Zr2AuAl2 (space group P4/mbm), (100) surface, 13.1 Å film by DFT-PBEsol -> specific surface energy 1.99 J/m2
monoclinic V₄Mo₅ (110) (space group #12), 14.9 Å film by DFT-PBEsol -> specific surface energy 3.36 J/m2
rhombohedral ordered W₀.₆₂₅Mo₀.₃₇₅ (101̄0) (space group #155), 8.2 Å film by EAM (force field) -> specific surface energy 2.50 J/m2
trigonal Co₃AgCu₂ (112̄0) (space group #156), 3.8 Å film by DFT-HSE06 (remark: doubtful: it includes the strain energy of another functional's geometry) -> specific surface energy 1.32 J/m2
cubic Y₂PdGa (110) (space group #225), 9.9 Å film by DFT-PBEsol -> specific surface energy 1.04 J/m2
orthorhombic CsGaH₄ (100) (space group #62), 4.9 Å film by DFT-r2SCAN (remark: doubtful: the cells may differ in a second way, such as a distortion that only some of them made, so their differences needn't come from the stated change) -> specific surface energy 0.12 J/m2
Hf3Cu (space group P4/mmm), (110) surface, 8.8 Å film by rev-vdW-DF2 (remark: doubtful: it includes the strain energy of another functional's geometry) -> specific surface energy 2.01 J/m2
rhombohedral Pd₃Au₂In₂Sn (112̄0) (space group #160), 8.8 Å film by DFT-HSE06 (remark: doubtful: it includes the strain energy of another functional's geometry) -> specific surface energy 0.82 J/m2
trigonal ZrNb₂MoN₄ (112̄0) (space group #156), 6.0 Å film by PET-MAD-S 1.6 (machine-learned potential) -> specific surface energy 2.22 J/m2
orthorhombic CaAgSb (010) (space group #62), 9.1 Å film by DFT-HSE06 (remark: doubtful: it includes the strain energy of another functional's geometry) -> specific surface energy 0.74 J/m2
monoclinic Pt₅Ge (110) (space group #12), 13.4 Å film by DFT-PBEsol -> specific surface energy 1.66 J/m2
orthorhombic KP (100) (space group #19), 15.0 Å film by HISS (remark: doubtful: it includes the strain energy of another functional's geometry) -> specific surface energy 0.52 J/m2